Computed values

Q: What does r²SCAN+rVV10 give for the (1 1 0) face of TaMn4Al3 in P4/mmm, No. 123 (d_slab = 4.2 Å) (remark: doubtful)?
A: The electronic density of states near the Fermi level (within about 0.2 eV) is 0.533 states/eV per atom and the electron spin polarization in an energy window around E_F is -45.99 %.